Computed values

rev-vdW-DF2 gives the band of the torsion of OH bonded to Si (one mode per cell) at the reacting site before the step O-HfCl3* + H2Se → O-HfCl2(SeH)* + HCl (earlier: HfCl4 binds at O-H and loses Cl as HCl) on α-cristobalite SiO2(101) slab bearing 4.9 single silanols (≡Si-OH) per square nanometer of surface (1.6 nm² cell) (remark: not checked against measurements) an IR intensity per cell from the dynamic dipole normal to the surface of 3.0 km/mol. r2SCAN+rVV10 gives the band of the Si-H stretch of SiH bonded to three Si (2 modes per cell) beside the reacting site before the step SiH2Cl2(g) → SiH2Cl* + Cl* (at two bonded surface atoms (bare Si and bare Si)) on Si(110) covered with hydrogen except at the reacting site (1.3 nm² cell) (remark: not checked against measurements) an IR intensity per cell from the dynamic dipole normal to the surface of 18 km/mol. r2SCAN+rVV10 gives the band of the O-H stretch of hydrogen-bonded OH bonded to two Al (one mode per cell) at the reacting site after the step O-H* + SiH3(NSi2H6) → O-SiH3* + disilazane on hydroxylated α-Al2O3(0001), with 15.3 bridging OH per nm² (1.4 nm² cell) (remark: not checked against measurements; the product may have lower forms) an IR intensity per cell from the dynamic dipole normal to the surface of 52 km/mol. rev-vdW-DF2 gives the band of the Ga-O stretch of OH bonded to Ga (mixed with the bend of OH bonded to two Zn; the lower in wavenumber of 2 such; 2 modes per cell) at the reacting site before the step O-H* + WF6 → O-WF5* + HF on amorphous InGaZnO4 with 6.9 OH per nm² (1.2 nm² cell) (remark: not checked against measurements; one small patch, and a learned potential made the glass) an IR intensity per cell from the dynamic dipole normal to the surface of 12 km/mol. PBEsol gives the band of the bend of OH bonded to two Hf (the 2nd highest in wavenumber of 4 such; one mode per cell) at the reacting site after the step O-H* + SiCl4 → O-SiCl3* + HCl on hydroxylated monoclinic HfO2(-111), with 2.3 terminal OH and 2.3 bridging OH per nm² (1.3 nm² cell) (remark: not checked against measurements; the product may have lower forms) an IR intensity per cell from the dynamic dipole normal to the surface of 0.4 km/mol. r2SCAN+rVV10 gives the band of the rock of NH2 bonded to Si (3 modes per cell) at the reacting site before the step N-H* + Si(nPr)Cl3 → N-Si(nPr)Cl2* + HCl on NH2/NH-terminated β-Si3N4(0001) (6.0 NH2 nm⁻², 6.0 NH nm⁻²) (1.5 nm² cell) (remark: not checked against measurements) an IR intensity per cell from the dynamic dipole normal to the surface of 3.6 km/mol.